r2SCAN+rVV10 gives C8H7N3 in P21/c, no. 14 an E above hull of 169 meV/atom, a cohesive energy per atom of 5.16 eV per atom and a mass per unit volume of 1.47 g/cm^3.
DFT (r2SCAN) predicts that CeRuAl in Pnma has an unscreened plasma frequency of 1.29 eV, a r.m.s. Fermi speed of 1.18 ×10⁵ m/s, a resistivity–mean free path product (ρλ) of 38.2 ×10⁻¹⁶ Ω m², a lowest plasma frequency ωp of 1.02 eV, a maximum plasma energy ħω_p of 1.47 eV and a resistivity scaling figure of merit ρλ for the best axis of 29.8 ×10⁻¹⁶ Ω m².
DFT (r2SCAN) gives In4AuPt in P4/mmm, no. 123 a Pt 5d orbital occupancy per atom of 9.0, a band center ε_5d − EF of occupied Pt states of -3.55 eV, an Au 5d orbital occupancy per atom of 9.5, a band center ε_5d − EF of occupied Au states of -5.34 eV, an In 5s orbital occupancy per atom of 1.1 and a band center ε_5s − EF of occupied In states of -5.79 eV.
DFT (r2SCAN) predicts that ZnRu3Nb2 in Cmmm, no. 65 has a Vzz(Nb) of 1.94 ×10²¹ V/m², a Nb quadrupolar asymmetry parameter ηQ of 0.66, a magnitude of e²qQ/h at the Nb site of 15.0 MHz, a position of the highest-frequency peak in the niobium NQR spectrum of 2.40 MHz, a Vzz(Zn) of -1.74 ×10²¹ V/m² and a Zn quadrupolar asymmetry parameter ηQ of 0.81.
DFT (r2SCAN) gives LaRh2Sn2 in P4/nmm a N(EF) including spin-orbit coupling of 0.63 per eV per atom.
r2SCAN+rVV10 predicts that Au3KRb2Sb2 in R-3m, no. 166 has a valence-band separation Ev1 − Ev2 of 0.11 eV.
r2SCAN+rVV10 predicts that C10H9N3O4 in P-1, no. 2 has an enthalpy of formation of -0.23 eV per atom.
r2SCAN+rVV10 predicts that NpRb2I4Br2 in C2/m, no. 12 has a saturation magnetisation μ_0M_s of 0.095 T.